LDA gives a 2H-AlP(11-20) slab (3.9 Å thin film) (remark: doubtful: it includes the strain energy of another functional's geometry) a surface energy of 0.86 J/m². BEEF-vdW predicts that a PtNi3Al4(100) slab (I4/mmm) (10.3 Å thin film) (remark: doubtful: it includes the strain energy of another functional's geometry) has a surface energy of 1.51 J/m². PBEsol gives the (100) surface of SrAg3Ga (I4mm) (9.4 Å film) a surface energy of 0.82 J/m². PET-MAD-S 1.6 (machine-learned potential) gives an Y5Sn3(101) slab (I4/mcm) (5.4 Å thin film) a surface energy of 1.02 J/m². BEEF-vdW gives the (110) surface of Ru3CoNiAl5 (P4mm) (8.3 Å film) (remark: doubtful: it includes the strain energy of another functional's geometry) a surface energy of 2.20 J/m². HISS+SOC predicts that a KSrBr3(100) slab (Cmcm) (8.8 Å thin film) (remark: doubtful: it includes the strain energy of another functional's geometry) has a surface energy of 0.30 J/m². GAM predicts that a BaMgAg2In(100) slab (I-4m2) (9.0 Å thin film) (remark: doubtful: it includes the strain energy of another functional's geometry) has a surface energy of 0.54 J/m². LDA gives a Ti2NAs(11-20) slab (R3m) (7.8 Å thin film) (remark: doubtful: it includes the strain energy of another functional's geometry) a surface energy of 2.29 J/m². HISS predicts that the (100) surface of SrAg2GaS4 (I-42m) (10.1 Å film) (remark: doubtful: it includes the strain energy of another functional's geometry) has a surface energy of 0.43 J/m². r²SCAN gives an Al4Si(110) slab (I4/m) (13.2 Å thin film) a surface energy of 1.07 J/m². PET-MAD-S 1.6 (machine-learned potential) gives a PdAu2Zn6(100) slab (C2/m) (4.2 Å thin film) a surface energy of 1.14 J/m². PBEsol predicts that a CoCu5Al(100) slab (I4mm) (6.5 Å thin film) has a surface energy of 1.82 J/m².